Calculated properties

Compound, Case, Theory, Remark, "log10 of net reaction events per site per second at 150 °C, disregarding competing reactions", "log10 of net reaction events per site per second at 250 °C, disregarding competing reactions", "log10 of net reaction events per site per second at 350 °C, disregarding competing reactions", "log10 of net reaction events per site per second at 450 °C, disregarding competing reactions"
amorphous SiO2 slab bearing 4.1 surface Si-CH3 groups per nm², "reaction Mo(CO)6 → Mo(CO)5* + CO, 1.45 nm² cell, gas at 10 Pa", transition-state theory on optB88-vdW//r2SCAN+rVV10, r2SCAN+rVV10 missed its lab check on sticking probabilities; may include the release of crowding strain; one patch of a glass that a learned potential made; the slab may have a lower form, -7.0, -5.5, -4.4, -3.7